Formula & Space group & Method & Result \\
\hline
B$_{2}$HfMg$_{2}$Rh$_{5}$ & P4/mbm & r2SCAN meta-GGA & free-carrier plasma energy without interband screening 3.41 eV; smallest principal Drude plasma energy ħω_p 2.95 eV; lowest plasmon energy 16.73 eV; total solar absorptance of an opaque surface 45 %; VLT (10 nm film) 28 %; width of the hyperbolic region 0.00 eV \\
Ga$_{3}$Pt$_{12}$Sb & P4/mmm & r2SCAN meta-GGA & free-carrier plasma energy without interband screening 2.32 eV; smallest principal Drude plasma energy ħω_p 1.44 eV; lowest plasmon energy 23.54 eV; total solar absorptance of an opaque surface 41 %; VLT (10 nm film) 10 %; width of the hyperbolic region 0.00 eV \\
Ba$_{3}$Fe$_{2}$O$_{7}$ & I4/mmm & r²SCAN+U & free-carrier plasma energy without interband screening 2.09 eV; smallest principal Drude plasma energy ħω_p 0.67 eV; lowest plasmon energy 3.66 eV; extent of the optically clear region above the plasmon energy 0.00 eV; total solar absorptance of an opaque surface 71 %; VLT (10 nm film) 69 % \\
Hf$_{2}$Pd$_{9}$Sn & P4/mmm & r2SCAN meta-GGA & free-carrier plasma energy without interband screening 2.30 eV; smallest principal Drude plasma energy ħω_p 1.45 eV; total solar absorptance of an opaque surface 42 %; VLT (10 nm film) 12 %; width of the hyperbolic region 0.00 eV; ⟨ε$_{2}$^inter⟩ (800–2500 nm) 25 \\
S$_{2}$SeTa$_{2}$ & P2$_{1}$/m & r2SCAN meta-GGA & free-carrier plasma energy without interband screening 2.05 eV; smallest principal Drude plasma energy ħω_p 0.73 eV; lowest plasmon energy 22.40 eV; total solar absorptance of an opaque surface 61 %; VLT (10 nm film) 46 %; width of the hyperbolic region 0.00 eV \\
BiSbZr$_{6}$ & Pm$\bar{3}$ & r2SCAN meta-GGA & free-carrier plasma energy without interband screening 4.04 eV; lowest plasmon energy 17.20 eV; plasmonic quality factor −ε$_{1}$/ε$_{2}$ at 633 nm 0.11; total solar absorptance of an opaque surface 40 %; VLT (10 nm film) 25 %; ⟨ε$_{2}$^inter⟩ (800–2500 nm) 37 \\
Cu$_{2}$Ga$_{9}$Mg$_{3}$ & Immm & r2SCAN meta-GGA & free-carrier plasma energy without interband screening 6.06 eV; smallest principal Drude plasma energy ħω_p 5.26 eV; lowest plasmon energy 14.18 eV; plasmonic quality factor −ε$_{1}$/ε$_{2}$ at 633 nm 0.43; total solar absorptance of an opaque surface 27 %; VLT (10 nm film) 11 % \\
Au$_{3}$Sb$_{2}$Zn & I4/mmm & r2SCAN meta-GGA & free-carrier plasma energy without interband screening 8.12 eV; smallest principal Drude plasma energy ħω_p 7.98 eV; lowest plasmon energy 10.27 eV; plasmonic quality factor −ε$_{1}$/ε$_{2}$ at 633 nm 1.4; total solar absorptance of an opaque surface 18 %; VLT (10 nm film) 19 % \\
AlCuRuZn & Pmmm & r2SCAN meta-GGA & free-carrier plasma energy without interband screening 5.48 eV; smallest principal Drude plasma energy ħω_p 4.81 eV; lowest plasmon energy 18.89 eV; plasmonic quality factor −ε$_{1}$/ε$_{2}$ at 633 nm 0.13; total solar absorptance of an opaque surface 44 %; VLT (10 nm film) 40 % \\
HfN$_{6}$Y$_{3}$Zr$_{2}$ & C2/m & r2SCAN meta-GGA & free-carrier plasma energy without interband screening 6.05 eV; smallest principal Drude plasma energy ħω_p 5.86 eV; lowest plasmon energy 2.43 eV; extent of the optically clear region above the plasmon energy 0.47 eV; plasmonic quality factor −ε$_{1}$/ε$_{2}$ at 633 nm 3.8; total solar absorptance of an opaque surface 30 % \\
BBaIr & Cmce & r2SCAN meta-GGA & free-carrier plasma energy without interband screening 2.50 eV; smallest principal Drude plasma energy ħω_p 1.64 eV; lowest plasmon energy 10.96 eV; total solar absorptance of an opaque surface 53 %; VLT (10 nm film) 34 %; width of the hyperbolic region 0.00 eV \\
La3Rh8Pd & R-3m & r2SCAN meta-GGA & free-carrier plasma energy without interband screening 3.71 eV; smallest principal Drude plasma energy ħω_p 2.72 eV; lowest plasmon energy 10.15 eV; plasmonic quality factor −ε$_{1}$/ε$_{2}$ at 633 nm 0.36; total solar absorptance of an opaque surface 36 %; VLT (10 nm film) 18 % \\